When gaseous InH2(OMe) (name: dihydrido(methoxo)indium) is calculated with G0W0@ωB97X-D3(BJ)//ωB97X-D3(BJ) (remark: not checked against measurements), the binding energy of occupied level 8 (counted from the highest, with levels of like energy grouped) is 21.4 eV, the binding energy of occupied level 9 (counted from the highest, with levels of like energy grouped) is 24.9 eV and the binding energy of occupied level 10 (counted from the highest, with levels of like energy grouped) is 29.7 eV.